crystal	space group	case	theory	upper cut-off frequency enclosing 50% of the integrated spectral thermal conductivity κ(ω) [1/cm]	upper cut-off frequency enclosing 90% of the integrated spectral thermal conductivity κ(ω) [1/cm]
BaSr2Fe2O6	I4/mmm, No. 139	temperature: 600 K	r²SCAN+U	70	353